Simulation summary

At the DFT (LDA) level, MgO2 (space group Pa-3) (+0.5% biaxial strain in the (110) plane) shows a volume of 9 Å³ per atom.

At the DFT (r2SCAN) level, ZrHfSr2O6 (space group Pmm2, No. 25) (under 3 GPa) (remark: doubtful: this method may have relaxed the cell to another structure than the given one) shows a volume of 14 Å³ per atom.